| Compound | Space group | Case | experiment | Theory | Remark | Result |
|---|---|---|---|---|---|---|
| orthorhombic BaMgZnBi2 | Cmc2_1 | - | - | PBEsol | - | N(E) within ~0.2 eV of EF 0.113 states/eV per atom |
| rhombohedral BiTl2FeO6 | R3 | - | - | GW (G₀W₀@HSE06) | not the ground state | calculated band gap Eg 1.77 eV |
| tetragonal HfNi4Zn2Ge | P4/mmm | - | - | HSE06 | - | average volume per atom 12.9 Å^3/atom |
| tetragonal CoCuAl | I4mm | -1.5% uniaxial strain along [100] | - | PBEsol | - | N(E) within ~0.2 eV of EF 0.534 states/eV per atom; mean Fermi speed 3.575 10⁵ m/s |
| monoclinic NpSi | P2_1/m | +3% biaxial strain in the (100) plane | - | HSE06 | - | calculated band gap Eg 0.00 eV |
| trigonal WHfS2Te2 | P-3m1 | - | - | HSE06+D3(BJ) | - | calculated band gap Eg 0.00 eV |
| LaPdAl | Pnma | - | - | PBEsol | - | N(E) within ~0.4 eV of EF 0.524 states/eV per atom; arithmetic mean of the Voigt and Reuss shear moduli 26.82 GPa; polycrystalline Young's modulus (Hill) 72.79 GPa; polycrystalline Poisson's ratio ν (Hill average) 0.357; longitudinal sound speed in the polycrystalline material 4.123 km/s; isotropic aggregate VS 1.944 km/s |
| monoclinic ordered Mg0.2Cd0.8S0.6Te0.1Se0.3 | Pm | at 6 GPa | - | GW (G₀W₀@r2SCAN) | - | calculated minimum vertical band gap 2.241 eV |
| C2H7N3S2 | P-1 | - | - | r2SCAN+D3(BJ) | - | calculated band gap Eg 1.67 eV |
| monoclinic ordered Sn2.5Ge0.5Pb2 | Cm | - | - | MACE-MPA-0 (machine-learned potential) | - | wavenumber of the lowest-lying optical phonon at the Brillouin zone centre (negative if imaginary) 24.21 cm^-1 |
| LaW2Si2C | P4/mmm | - | - | rVV10 | - | N(E) within ~0.2 eV of EF 0.435 states/eV per atom |
| Ba4Pt | Pm-3m | -0.75% biaxial strain in the (001) plane | - | PET-MAD-S 1.6 (machine-learned potential) | - | E(ε) − E(0) 0.730 meV per atom; mean in-plane stress (negative in compression) -0.302 GPa |
| trigonal Mg3Cd2BeSe6 | P3m1 | - | - | r2SCAN | - | E_form -1.08 eV atom⁻¹ |
| tetragonal Ca2Ta2Ni11Pd | I4/mmm | - | - | r2SCAN | - | N(E) within ~0.4 eV of EF 0.796 states/eV per atom |
| Nb2CrB6 | P6/mmm | - | - | MACE-MPA-0 (machine-learned potential) | - | c44 208.2 GPa; polycrystalline Poisson's ratio ν (Hill average) 0.202; longitudinal sound speed in the polycrystalline material 9.235 km/s; isotropic aggregate VS 5.641 km/s; θD from elastic constants 895.4 K |
| hexagonal Zr3IrCoNiAl3 | P-6 | +3.6% biaxial strain in the (0001) plane, other dimensions held | - | MS0 | - | N(E) within ~0.2 eV of EF 0.527 states/eV per atom |
| monoclinic NiPtTe10 | C2/m | +2% biaxial strain in the (001) plane, other dimensions held | - | PBEsol+DMFT | - | maximum long-time d-shell magnetic moment in the paramagnetic phase 0.116 μ_B; instantaneous d-shell moment (maximum over sites) 1.026 μ_B; effective mass enhancement 1.068 |
| rhombohedral CaGe2P2 | R-3m | -0.8% biaxial strain in the (0001) plane | - | r2SCAN | - | a-axis lattice constant 3.790 Å; lattice constant c 24.70 Å; mass density 4.009 g cm⁻³; mean NN distance 2.567 Å; shortest Ca–neighbor distance in the first coordination shell 2.902 Å; longest Ca–neighbour distance in the first coordination sphere 2.902 Å |
| orthorhombic Zr2Si | Pnma | - | - | PET-MAD-S 1.6 (machine-learned potential) | - | energy relative to the P4/nmm phase -33.94 meV per atom |
| tetragonal RuTi4Al5 | P4/mmm | - | - | HSE06 | - | wavenumber of the lowest-lying optical phonon at the Brillouin zone centre (negative if imaginary) 82.31 cm^-1 |
| orthorhombic VHf2TaSi4 | Pmmm | at 12 GPa | - | r2SCAN | - | a-axis lattice constant 3.580 Å; cell length b 4.407 Å; lattice constant c 7.432 Å; mass density 9.931 g cm⁻³; mean NN distance 2.546 Å; shortest V–neighbor distance in the first coordination shell 2.490 Å |
| orthorhombic ordered In0.6Al0.4P0.6Sb0.4 | Imm2 | +1% uniaxial strain along [100], other dimensions held | - | r2SCAN | - | mean NN distance 2.559 Å; shortest Al–neighbor distance in the first coordination shell 2.440 Å; longest Al–neighbour distance in the first coordination sphere 2.650 Å |
| hexagonal Sc3RuIr2Pb3 | P-62m | - | - | r2SCAN | doubtful | N(E) within ~0.2 eV of EF 0.442 states/eV per atom |
| orthorhombic Pt2NiAl3 | Ibam | - | - | r2SCAN | - | E_form -0.71 eV atom⁻¹ |
| L12 FePd3 | - | -2.4% uniaxial strain along [110], other dimensions held | unstrained FePd3 (Cu3Au type, Pm-3m): saturation moment per atom = 1.09 μB (0 K, ordered state) | r2SCAN | - | net magnetization 1.11 μB/atom |
| elpasolite Cs2NaYbF6 | - | - | - | r2SCAN+rVV10 | 4f levels left out | calculated minimum vertical band gap 8.218 eV |
| tetragonal Sc3Cu4 | I4/mmm | - | - | HSE03 | - | N(E) within ~0.2 eV of EF 0.434 states/eV per atom; spin polarization ratio near the Fermi energy 22.26 %; highest spin moment of any atom 0.327 μ_B |
| orthorhombic Ce3Pt4Ge2Si2 | Immm | at 4.5 GPa | - | PBEsol | - | N(E) within ~0.4 eV of EF 2.389 states/eV per atom; spin polarization ratio near the Fermi energy 6.92 %; highest spin moment of any atom 0.184 μ_B |
| monoclinic ordered Zr0.5Ti0.5Ni2Te3 | Pm | - | - | r2SCAN+rVV10 | - | E_form -0.55 eV atom⁻¹ |
| trigonal CoNi2Al3 | P-3m1 | - | - | AM05 | - | average volume per atom 11.6 Å^3/atom |
| minium (Pb3O4) | - | +1% biaxial strain in the (100) plane | - | r2SCAN | - | E(ε) − E(0) 0.471 meV per atom; mean in-plane stress (negative in compression) 0.444 GPa |
| Ba2Zn7Al | P-4m2 | - | - | LDA | - | N(E) within ~0.2 eV of EF 0.675 states/eV per atom |